Computed values

PBE0-D3(BJ)//ωB97X-D3(BJ) predicts that the gas-phase protolysis SiH2I2 + CH3CH(CH3)OH → SiH2IOCH(CH3)2 + HI (remark: the same calculation in ωB97M-V missed its lab check on activation energies) has an activation enthalpy at 298 K (from separated reactants, singlet path) of 9.7 kJ/mol.